Computed values

HfPd2Cu [No. 123], (110) surface plane, 9.4-Å-thick slab / TM / work function φ: 4.4 eV
Ru2RhCoAl4 [No. 160], (11-20) surface plane, 4.2-Å-thick slab / DFT-LDA / work function φ: 4.9 eV
FeCo5 [No. 65], (010) surface plane, 15.8-Å-thick slab / r2SCAN meta-GGA / work function φ: 4.4 eV
BaIrO5 [P-1], (010) surface, 11.6 Å film / MS-PBEl / work function φ: 4.8 eV
Nb2Ru3Al [No. 123], (101) surface plane, 11.7-Å-thick slab / BEEF-vdW / work function φ: 3.8 eV
Ni3Sn2 [R-3m], (10-11) surface, 17.6 Å film / HSE06 hybrid DFT / work function φ: 4.5 eV
Ti4AlGeN2 [P-6m2], (11-20) surface, 6.0 Å film / DFT (PBEsol) / work function φ: 3.6 eV
NiIn3 [No. 136], (100) surface plane, 6.8-Å-thick slab / vdW-DF-cx / work function φ: 4.0 eV
MgYAl4 [No. 71], (100) surface plane, 11.2-Å-thick slab / r2SCAN meta-GGA / work function φ: 4.1 eV
SrMg4 [No. 87], (110) surface plane, 10.2-Å-thick slab / HISS / work function φ: 3.7 eV
ZnVO3 [Pnma], (100) surface, 10.2 Å film / r²SCAN+D3(BJ) / work function φ: 4.7 eV
VPdTe4 [No. 8], ultrathin sheet, layer number N = 1 / HSE03 (remark: doubtful: this k-mesh is coarse for a metal) / work function φ: 4.8 eV
ZrRuAl [No. 63], (100) surface plane, 4.1-Å-thick slab / DFT (PBEsol) / work function φ: 4.5 eV
TiAuAl [No. 194], (11-20) surface plane, 8.8-Å-thick slab / r²SCAN+D3(BJ)+SOC / work function φ: 4.7 eV
ScAuIn [No. 189], (10-10) surface plane, 17.6-Å-thick slab / SOGGA / work function φ: 4.4 eV
V5Sn [No. 65], (100) surface plane, 8.7-Å-thick slab / HSE06 hybrid DFT / work function φ: 4.8 eV
BaLa2Co [No. 164], (10-10) surface plane, 10.5-Å-thick slab / r2SCAN meta-GGA / work function φ: 2.4 eV
AgCuAu2Sn2 [No. 71], (100) surface plane, 4.0-Å-thick slab / DFT (PBEsol) (remark: doubtful) / work function φ: 4.1 eV
Hf3Ru2Ni [No. 123], (110) surface plane, 4.5-Å-thick slab / HSE06 hybrid DFT / work function φ: 4.0 eV
Ag4Al3 [No. 8], (010) surface plane, 5.9-Å-thick slab / DFT (PBEsol) / work function φ: 4.2 eV
CoPd2 [I4/mmm], (001) surface, 16.6 Å film / SOGGA / work function φ: 4.9 eV
aluminum [No. 166], (10-11) surface plane, 12.2-Å-thick slab / vdW-DF-cx / work function φ: 3.9 eV; vs experiment: Al (Fm-3m): work function = 4.28 eV (clean metal electrode)
Y4RuCu3 [No. 123], (110) surface plane, 4.8-Å-thick slab / r2SCAN meta-GGA / work function φ: 3.2 eV
Co2NiAl3 [P3m1], (11-20) surface, 4.0 Å film / PBEsol+SOC / work function φ: 4.3 eV
RuIr8, (110)-oriented film, ≈12-Å-thick layer, film plane {100} in the underlying cubic frame, outermost Ir exchanged for Ni / HISS / work function φ: 4.7 eV
Ti3NbC2N2 [No. 160], (11-20) surface plane, 4.6-Å-thick slab / DFT (PBEsol) / work function φ: 3.7 eV
Mg3TiRh4 [No. 166], (10-10) surface plane, 5.0-Å-thick slab / r2SCAN meta-GGA / work function φ: 3.9 eV
B1 uranium antimonide, (001) surface plane, 9.1-Å-thick slab / r2SCAN meta-GGA (remark: doubtful: the cell isn't fully relaxed) / work function φ: 3.6 eV
MnRh2Ga [No. 225], (110) surface plane, 8.4-Å-thick slab / DFT-LDA / work function φ: 4.8 eV
MgTi2Mo [P4/mmm], (110) surface, 6.8 Å film / WC / work function φ: 3.8 eV
ZrAu2Al [P63/mmc], (10-10) surface, 3.8 Å film / r2SCAN meta-GGA / work function φ: 4.0 eV
HfCrSi [No. 62], (010) surface plane, 5.1-Å-thick slab / DFT (PBEsol) (remark: doubtful) / work function φ: 3.9 eV